Calculated properties

With r²SCAN+U, we obtain for CsFeO$_{2}$ in Ima2, #46 a density of 4.93 g/cm³ and an energy above competing phases of -106 meV/atom.